[r2SCAN shifted to the HSE06 gap] PtCrGeO6 in P42nm, No. 102: long-wavelength refractive index = 3.15, optical permittivity ε_opt = 9.95, index of refraction at 589 nm = 1.46, birefringence Δn at long wavelengths = 0.015, optical anisotropy Δn (589 nm) = 1.141, photon energy at which the direct absorption coefficient reaches 1 μm⁻¹ = 1.57 eV
[r2SCAN+rVV10] Hg2NbF6 in P-31m: L* = 34, CIELAB a* = 4, CIELAB b* = -25, CIELAB chroma = 25
[DFT-r2SCAN] Tl2Mg(SeO3)2 in R-3m, No. 166: mean atomic volume = 15.8 Å^3/atom
[DFT-r2SCAN] Ca2Ni12P7 in P-6, No. 174: D(EF) = 0.70 per eV per atom
[r2SCAN+U] CsNpSbO6 in Imma: mean atomic volume = 17.0 Å^3/atom
[DFT-r2SCAN] Nb2PtAl in P4/mmm, No. 123: optical dielectric constant (real part, 633 nm) = -5.6, dielectric loss factor ε″ at 633 nm wavelength = 21
[DFT-HSE06] Tl2CuHgCl6 in C2/m: calculated energy gap = 2.42 eV
[DFT-r2SCAN] ordered Rb1.5K0.5O3 in C2/c, No. 15: Vzz(K) = 1.63 ×10²¹ V/m², quadrupole asymmetry parameter for potassium = 0.48, magnitude of e²qQ/h at the K site = 2.38 MHz, maximum potassium nuclear quadrupole resonance (NQR) frequency = 1.24 MHz
[DFT-r2SCAN] SrCo4As12 in Im-3, No. 204: magnetization = 0.080 T, electron spin polarisation at εF = 100 %
[r2SCAN+rVV10 shifted to the HSE06 gap] LiAg3TiSe4 in P-43m, No. 215: long-wavelength refractive index = 2.54, optical permittivity ε_opt = 6.45, index of refraction at 589 nm = 2.87, photon energy at which the direct absorption coefficient reaches 1 μm⁻¹ = 2.53 eV, calculated blueshift of the absorption onset from the bandgap = 0.42 eV, photon energy at which the direct absorption coefficient reaches 10 μm⁻¹ = 2.72 eV
[DFT-r2SCAN] Ba2Pd6ZnIn in R-3, No. 148: D(EF) = 0.41 per eV per atom
[DFT-HSE06] RbTbGeBr6 in P312, No. 149 (remark: 4f levels left out): calculated energy gap = 4.33 eV